tetragonal Fr₂KH₃ [I4/mmm, tetragonal] | DFT (r2SCAN) | theoretical direct band gap: 2.642 eV
monoclinic Cs₂CaZn₂Se₃S [Cm, monoclinic], at the lattice parameters of Cs₂SrZn₂Se₃S | hybrid DFT (HSE06) | theoretical direct band gap: 2.841 eV
tetragonal SrMg₂Bi₂ [I4/mmm, tetragonal] | mBJ | theoretical direct band gap: 0.650 eV
monoclinic CoAs₂, +0.5% uniaxial strain parallel to [010] | hybrid DFT (HSE06) | theoretical direct band gap: 0.382 eV [observed: unstrained CoAs2 (P21/c): band gap 0.35 eV (thermal gap, approximate)]
rhombohedral ordered Sc₀.₂Ga₀.₄Al₀.₄N [R3m, rhombohedral], +1% equibiaxial strain in (0001) | HSE12 | theoretical direct band gap: 4.142 eV | strain energy: 3.072 meV atom⁻¹ | avg. in-plane stress (+ = tension): 4.213 GPa
trigonal ordered Cd₀.₅Hg₀.₅Be₂S₃ [P3m1, trigonal] | MGGAC | theoretical direct band gap: 1.296 eV
SiC [Imm2] | GW (G₀W₀@HSE06) | theoretical direct band gap: 2.749 eV [observed: SiC (cubic, F-43m): smallest direct gap 6.0 eV (300 K)]
Mg2CdZnO4 [P-4m2], +1% uniaxial strain along [001], other dimensions held | r²SCAN+D3(BJ)-ATM | theoretical direct band gap: 1.821 eV
monoclinic ordered Sc₀.₄In₀.₂Al₀.₄N [C2/m, monoclinic], +2% biaxial strain in (001), no Poisson relaxation | hybrid DFT (HSE06) | theoretical direct band gap: 3.209 eV
K2PtTe2 [Immm] | TASK | theoretical direct band gap: 1.974 eV
orthorhombic CdSO₄ [Cmcm, orthorhombic] | DSH | theoretical direct band gap: 7.582 eV
rhombohedral ordered Mg₀.₄Hg₀.₂Zn₀.₄Te [R3m, rhombohedral] | HSEsol | theoretical direct band gap: 1.371 eV
rhombohedral ScGeSbS₄ [R3m, rhombohedral] | HSEsol | theoretical direct band gap: 0.851 eV
Sr6ZrO8 [Fm-3m] | DFT-PBEsol | theoretical direct band gap: 3.824 eV
tetragonal AgAlSe₂ [P4̄m2, tetragonal], -0.75% equibiaxial strain in (001) | hybrid DFT (HSE06) | theoretical direct band gap: 1.874 eV [observed: unstrained AgAlSe2 (chalcopyrite, I-42d): band gap 2.55 eV]
trigonal CsSrBiBr₆ [P312, trigonal] | DFT-PBEsol | theoretical direct band gap: 3.624 eV